Computed values

γ-polytype InSe (R3m) where Br occupies 2% of the Se sites, dopant density 3.4 × 10²⁰ cm⁻³ (bulk layered crystal, periodic array of neutral dopants, site beside 3 In (in its layer's upper half, along z), at the undoped r2SCAN+rVV10 lattice, site symmetry 3m, no spin-orbit coupling) was studied in TASK on r2SCAN+rVV10 geometries (remark: not checked against measurements; another form is close in energy, and other methods may prefer it), where its height of the Fermi level above the conduction band bottom for rigid-band doping of the pure crystal to the same free-electron density equals 0.629 eV and its electronic density of states at E_F from the undoped band structure, rigidly filled with the same number of conduction electrons equals 2.5e+21 per eV per cm³.

AlAs (F-43m) with S on 1.56% of the As sites (3.4×10²⁰ cm⁻³) (periodic array of neutral dopants, at the undoped r2SCAN lattice, no spin-orbit coupling) was studied in HSE06 on r2SCAN geometries (remark: not checked against measurements), where its height of the Fermi level above the conduction band bottom for rigid-band doping of the pure crystal to the same free-electron density equals 0.224 eV and its electronic density of states at E_F from the undoped band structure, rigidly filled with the same number of conduction electrons equals 2.5e+21 per eV per cm³.

Within r2SCAN, cubic SrTiO3:Nb (Pm-3m) with Nb_Ti on 3.7% of Ti sites, 6.2×10²⁰ cm⁻³ (periodic array of neutral dopants, at the undoped r2SCAN lattice, no spin-orbit coupling) (remark: not checked against measurements; forms that distort the whole host were lower) is found to have a Fermi energy above the conduction band edge for jellium doping of the pure host to the same electron density of 0.112 eV.

Within r2SCAN, MgZnO2 in space group Pmc2₁ with 3.12% Ga substitution on the Mg sublattice, 6.6×10²⁰ cm⁻³ (ordered alloy, periodic array of neutral dopants, at the undoped r2SCAN lattice, no spin-orbit coupling) (remark: not checked against measurements) is found to have a Fermi energy above the conduction band edge for jellium doping of the pure host to the same electron density of 0.754 eV.

cubic SrTiO3 (Pm-3m) with F on 4.17% of the O sites (2.1×10²¹ cm⁻³) (periodic array of neutral dopants, at the undoped r2SCAN lattice, no spin-orbit coupling) was studied in r2SCAN (remark: not checked against measurements; forms that distort the whole host were lower), where its height of the Fermi level above the conduction band bottom for rigid-band doping of the pure crystal to the same free-electron density equals 0.220 eV and its electronic density of states at E_F from the undoped band structure, rigidly filled with the same number of conduction electrons equals 1.6e+22 per eV per cm³.

Sb-doped diamond (Fd-3m) with [Sb] = 2.8×10²¹ cm⁻³ (1.56 at.% on C sites) (periodic array of neutral dopants, at the undoped r2SCAN lattice, no spin-orbit coupling) was studied in r2SCAN (remark: not checked against measurements), where its Fermi energy above the conduction band edge for jellium doping of the pure host to the same electron density equals 0.421 eV.

ZnSe:Br (F-43m, [Br] = 1.4×10²¹ cm⁻³, 6.25% of the Se sublattice) (periodic array of neutral dopants, at the undoped r2SCAN lattice, no spin-orbit coupling) was studied in HSE06 on r2SCAN geometries (remark: not checked against measurements), where its height of the Fermi level above the conduction band bottom for rigid-band doping of the pure crystal to the same free-electron density equals 1.405 eV and its electronic density of states at E_F from the undoped band structure, rigidly filled with the same number of conduction electrons equals 5.7e+21 per eV per cm³.

Within TASK on r2SCAN geometries, α-Ga2O3 (R-3c) doped with Cl on 4.17% of the O sites (2.6×10²¹ cm⁻³) (periodic array of neutral dopants, at the undoped r2SCAN lattice, no spin-orbit coupling) (remark: not checked against measurements) is found to have an ε_F − ε_c of 1.681 eV.

the P63mc phase of ZnO incorporating 2.6×10²¹ Hf atoms per cm³ in place of 6.25% of its Zn atoms (periodic array of neutral dopants, at the undoped r2SCAN lattice, site symmetry 3m, no spin-orbit coupling) was studied in r2SCAN (remark: not checked against measurements; another form is close in energy, and other methods may prefer it; the Fermi level is uncertain), where its ε_F − ε_c equals 2.224 eV.

Within r2SCAN, BP (F-43m) with Se replacing 1.56% of the P atoms (6.7×10²⁰ cm⁻³) (periodic array of neutral dopants, at the undoped r2SCAN lattice, no spin-orbit coupling) (remark: not checked against measurements) is found to have a Fermi energy above the conduction band edge for jellium doping of the pure host to the same electron density of 0.193 eV.

cubic SrTiO3 (Pm-3m) doped with Cl on 2.08% of the O sites (1.0×10²¹ cm⁻³) (periodic array of neutral dopants, at the undoped r2SCAN lattice, no spin-orbit coupling) was studied in TASK on r2SCAN geometries (remark: not checked against measurements; forms that distort the whole host were lower), where its Fermi energy above the conduction band edge for jellium doping of the pure host to the same electron density equals 0.140 eV.

Within LAK on r2SCAN geometries, BAs (F-43m) with S replacing 1.56% of the As atoms (5.7×10²⁰ cm⁻³) (periodic array of neutral dopants, at the undoped r2SCAN lattice, no spin-orbit coupling) (remark: not checked against measurements) is found to have a Fermi energy above the conduction band edge for jellium doping of the pure host to the same electron density of 0.192 eV.

GaSb (F-43m) with Sn replacing 1.56% of the Ga atoms (2.7×10²⁰ cm⁻³) (periodic array of neutral dopants, at the undoped r2SCAN+rVV10 lattice, no spin-orbit coupling) was studied in r2SCAN (remark: not checked against measurements), where its height of the Fermi level above the conduction band bottom for rigid-band doping of the pure crystal to the same free-electron density equals 0.424 eV and its electronic density of states at E_F from the undoped band structure, rigidly filled with the same number of conduction electrons equals 1.9e+21 per eV per cm³.

Within r2SCAN, GaSb:Sn (F-43m, [Sn] = 1.1×10²¹ cm⁻³, 6.25% of the Ga sublattice) (periodic array of neutral dopants, at the undoped r2SCAN+rVV10 lattice, no spin-orbit coupling) (remark: not checked against measurements; the sampled k-points may miss some valleys) is found to have a Fermi energy above the conduction band edge for jellium doping of the pure host to the same electron density of 0.645 eV.

Within LAK on r2SCAN geometries, InN (space group P6_3mc) doped with 4.5×10²⁰ cm⁻³ of Se replacing 1.39% of the N atoms (periodic array of neutral dopants, at the undoped r2SCAN lattice, no spin-orbit coupling) (remark: not checked against measurements) is found to have a height of the Fermi level above the conduction band bottom for rigid-band doping of the pure crystal to the same free-electron density of 1.178 eV and an electronic density of states at E_F from the undoped band structure, rigidly filled with the same number of conduction electrons of 1e+21 per eV per cm³.

anatase TiO2 (I41/amd) with Ta at 3.12% of the Ti positions and a dopant density of 9.1 × 10²⁰ /cm³ (periodic array of neutral dopants, at the undoped r2SCAN lattice, no spin-orbit coupling) was studied in TASK on r2SCAN geometries (remark: not checked against measurements), where its ε_F − ε_c equals 0.304 eV.

Within TASK on r2SCAN geometries, I-doped wurtzite CdS (P6₃mc) with I on 2.78% of the S sites (5.5×10²⁰ cm⁻³) (periodic array of neutral dopants, at the undoped r2SCAN+rVV10 lattice, no spin-orbit coupling) (remark: not checked against measurements) is found to have an ε_F − ε_c of 0.822 eV.

Zn2SnO4 (P4122) with Sb on 12.5% of the Sn sites (1.5×10²¹ cm⁻³) (periodic array of neutral dopants, at the undoped r2SCAN lattice, no spin-orbit coupling) was studied in r2SCAN (remark: not checked against measurements; the Fermi level is uncertain), where its ε_F − ε_c equals 1.361 eV.

Within r2SCAN, Br-doped InGaZnO4 (R3m, 1.56% of O sites, 7.7×10²⁰ cm⁻³) (crystal with Ga and Zn in separate layers, periodic array of neutral dopants, site beside 1 Ga and 3 Zn, at the undoped r2SCAN lattice, no spin-orbit coupling) (remark: not checked against measurements) is found to have an ε_F − ε_c of 1.009 eV.

Within TASK on r2SCAN geometries, ZnTe (F-43m) with Br replacing 1.56% of the Te atoms (2.8×10²⁰ cm⁻³) (periodic array of neutral dopants, at the undoped r2SCAN+rVV10 lattice, no spin-orbit coupling) (remark: not checked against measurements; the sampled k-points may miss some valleys) is found to have a Fermi energy above the conduction band edge for jellium doping of the pure host to the same electron density of 0.389 eV.

BAs (F-43m) with Ge on 3.12% of the B sites (1.1×10²¹ cm⁻³) (periodic array of neutral dopants, at the undoped r2SCAN lattice, no spin-orbit coupling) was studied in r2SCAN (remark: not checked against measurements), where its Fermi energy above the conduction band edge for jellium doping of the pure host to the same electron density equals 0.301 eV.

Within TASK on r2SCAN geometries, ZnSe (F-43m) with Cl replacing 1.56% of the Se atoms (3.4×10²⁰ cm⁻³) (periodic array of neutral dopants, at the undoped r2SCAN lattice, no spin-orbit coupling) (remark: not checked against measurements) is found to have an ε_F − ε_c of 0.746 eV.

Within LAK on r2SCAN geometries, GaSb (F-43m) with Te replacing 1.56% of the Sb atoms (2.7×10²⁰ cm⁻³) (periodic array of neutral dopants, at the undoped r2SCAN+rVV10 lattice, no spin-orbit coupling) (remark: not checked against measurements; the sampled k-points may miss some valleys) is found to have an ε_F − ε_c of 0.384 eV.

InSb (F-43m) with Te replacing 6.25% of the Sb atoms (9.0×10²⁰ cm⁻³) (periodic array of neutral dopants, at the undoped r2SCAN+rVV10 lattice, no spin-orbit coupling) was studied in HSE06 on r2SCAN geometries (remark: not checked against measurements), where its height of the Fermi level above the conduction band bottom for rigid-band doping of the pure crystal to the same free-electron density equals 1.124 eV and its electronic density of states at E_F from the undoped band structure, rigidly filled with the same number of conduction electrons equals 3.9e+21 per eV per cm³.